Computed values

crystal & case & theory & remark & lowest-energy removal cost among the sites examined, any ligands taken off the surface [eV] \\
\hline
initially clean Ge(100)-p(2×2) with buckled dimers after adsorption of 0.8 S atoms per nm² & removal of one surface atom as GeS(g), 1.28 nm² cell & HSE06//r2SCAN+rVV10 & not checked against measurements; an upper bound & 3.13 \\
4H-SiC(0001), with one H on each top Si atom, after replacing 12.2 H per nm² by Br & removal of one surface atom as SiBr4(g), 0.98 nm² cell & rev-vdW-DF2//r2SCAN+rVV10 & not checked against measurements; a rebuilt layer, which a real surface needn't reach; an upper bound; on the hexagonally stacked one of this polytype's two terraces & -0.54 \\